Computed values

[rev-vdW-DF2] the reaction cyclo[CH2CH2CH2CHCH]* → cyclo[CH2CH2CHCHCH]* + H* on W(110): stretched C-H bond length in the TS geometry (bond breaking) = 1.53 Å, TS imaginary mode frequency with a frozen slab (absolute value) = 941 cm-1, net atomic Bader charges summed over the adsorbate in the transition state = -0.94 e, zero-point energy contribution to the forward activation barrier = -0.16 eV
[rev-vdW-DF2] reaction Ti(CH3CH(CH3)O)2* → Ti(CH3CH(CH3)O)(CH3C(CH3)O)* + H* on N/Ti-terminated TiN(100) (remark: the barrier may be too low, as DFT didn't follow the whole path): stretched C-H bond length in the TS geometry (bond breaking) = 1.53 Å, TS imaginary mode frequency with a frozen slab (absolute value) = 913 cm-1, net atomic Bader charges summed over the adsorbate in the transition state = -0.24 e, zero-point energy contribution to the forward activation barrier = -0.16 eV
[rev-vdW-DF2] surface reaction CHNC(CH3)NC(ads) + O(ads) → CNC(CH3)NC(ads) + OH(ads) on Co(0001): stretched C-H bond length in the TS geometry (bond breaking) = 1.70 Å, H-O bond length in the transition state (forming bond) = 1.52 Å, TS imaginary mode frequency with a frozen slab (absolute value) = 984 cm-1, net atomic Bader charges summed over the adsorbate in the transition state = -1.59 e, zero-point energy contribution to the forward activation barrier = -0.16 eV
[rev-vdW-DF2] dissociation of adsorbed CH3CH2C(C)O into adsorbed CH3CHC(C)O and H on Ru(10-15): stretched C-H bond length in the TS geometry (bond breaking) = 1.48 Å, TS imaginary mode frequency with a frozen slab (absolute value) = 813 cm-1, net atomic Bader charges summed over the adsorbate in the transition state = -0.99 e, zero-point energy contribution to the forward activation barrier = -0.15 eV
[rev-vdW-DF2] the reaction cyclo[CH2CH2CH2CH2CH]* → cyclo[CH2CH2CH2CHCH]* + H* on Mo(111): stretched C-H bond length in the TS geometry (bond breaking) = 1.58 Å, TS imaginary mode frequency with a frozen slab (absolute value) = 885 cm-1, net atomic Bader charges summed over the adsorbate in the transition state = -0.66 e, zero-point energy contribution to the forward activation barrier = -0.13 eV
[rev-vdW-DF2] reaction dmap* + O* → CH3N(CH2)CH2CH(CH3)O* + OH* on Ni(111), dmap: 1-dimethylamino-2-propoxide: stretched C-H bond length in the TS geometry (bond breaking) = 1.50 Å, H-O bond length in the transition state (forming bond) = 1.23 Å, TS imaginary mode frequency with a frozen slab (absolute value) = 1513 cm-1, net atomic Bader charges summed over the adsorbate in the transition state = -1.33 e, zero-point energy contribution to the forward activation barrier = -0.21 eV
[rev-vdW-DF2] cyclo[C(CHCH2)CHCHCHCH]* → cyclo[C(CCH2)CHCHCHCH]* + H* on Ni-terminated δ-Ni2Si(100) (axes b < a < c): stretched C-H bond length in the TS geometry (bond breaking) = 1.96 Å, TS imaginary mode frequency with a frozen slab (absolute value) = 404 cm-1, net atomic Bader charges summed over the adsorbate in the transition state = -0.58 e, zero-point energy contribution to the forward activation barrier = -0.17 eV
[rev-vdW-DF2] CH2N* → HCN* + H* step on the Si-terminated PtSi(011) slab (axes b < a < c): stretched C-H bond length in the TS geometry (bond breaking) = 1.91 Å, TS imaginary mode frequency with a frozen slab (absolute value) = 473 cm-1, net atomic Bader charges summed over the adsorbate in the transition state = -0.86 e, zero-point energy contribution to the forward activation barrier = -0.17 eV
[rev-vdW-DF2] elementary step CH4* → CH3* + H* at the Al/Ir-terminated (110) surface of IrAl: stretched C-H bond length in the TS geometry (bond breaking) = 1.48 Å, TS imaginary mode frequency with a frozen slab (absolute value) = 791 cm-1, net atomic Bader charges summed over the adsorbate in the transition state = -0.05 e, zero-point energy contribution to the forward activation barrier = -0.09 eV
[rev-vdW-DF2] surface reaction CH3CH(ads) + O(ads) → CH2CH(ads) + OH(ads) on Ir(211): stretched C-H bond length in the TS geometry (bond breaking) = 1.50 Å, H-O bond length in the transition state (forming bond) = 1.21 Å, TS imaginary mode frequency with a frozen slab (absolute value) = 1634 cm-1, net atomic Bader charges summed over the adsorbate in the transition state = -0.73 e, zero-point energy contribution to the forward activation barrier = -0.15 eV
[rev-vdW-DF2] dissociation of adsorbed CH3C(CH)CH3 into adsorbed CH3C(CH)CH2 and H on Cu(111): stretched C-H bond length in the TS geometry (bond breaking) = 1.72 Å, TS imaginary mode frequency with a frozen slab (absolute value) = 930 cm-1, net atomic Bader charges summed over the adsorbate in the transition state = -0.53 e, zero-point energy contribution to the forward activation barrier = -0.18 eV
[rev-vdW-DF2] reaction Ta((CH3)3CN)* → Ta(CH3C(CH2)(CH3)N)* + H* on N-terminated ε-TaN(10-11): stretched C-H bond length in the TS geometry (bond breaking) = 1.43 Å, TS imaginary mode frequency with a frozen slab (absolute value) = 1067 cm-1, net atomic Bader charges summed over the adsorbate in the transition state = -0.03 e, zero-point energy contribution to the forward activation barrier = -0.13 eV
[rev-vdW-DF2] reaction Cu(cod)* → Cu(cyclo[CCH2CH2CHCHCH2CH2CH])* + H* on Al-terminated θ-CuAl2(001), cod: 1,5-cyclooctadiene: stretched C-H bond length in the TS geometry (bond breaking) = 1.87 Å, TS imaginary mode frequency with a frozen slab (absolute value) = 707 cm-1, net atomic Bader charges summed over the adsorbate in the transition state = -2.29 e, zero-point energy contribution to the forward activation barrier = -0.17 eV
[rev-vdW-DF2] reaction RhCp(CO)2* → Rh(cyclo[CCHCHCHCH])(CO)2* + H* on Rh(111) (remark: it probably has a faster way to split): stretched C-H bond length in the TS geometry (bond breaking) = 1.58 Å, TS imaginary mode frequency with a frozen slab (absolute value) = 774 cm-1, net atomic Bader charges summed over the adsorbate in the transition state = -0.49 e, zero-point energy contribution to the forward activation barrier = -0.24 eV
[rev-vdW-DF2] CH3OH_ads → CH2OH_ads + H_ads on aluminum-terminated RuAl(100): stretched C-H bond length in the TS geometry (bond breaking) = 1.46 Å, TS imaginary mode frequency with a frozen slab (absolute value) = 1331 cm-1, net atomic Bader charges summed over the adsorbate in the transition state = -0.68 e, zero-point energy contribution to the forward activation barrier = -0.18 eV
[rev-vdW-DF2] the reaction Ni(Cp)* → Ni(cyclo[CCHCHCHCH])* + H* on Al/Ni-terminated NiAl(110) precovered with 1.8 Ni(Cp) per nm², 1.64 nm² cell: stretched C-H bond length in the TS geometry (bond breaking) = 1.77 Å, TS imaginary mode frequency with a frozen slab (absolute value) = 578 cm-1, net atomic Bader charges summed over the adsorbate in the transition state = -0.99 e, zero-point energy contribution to the forward activation barrier = -0.22 eV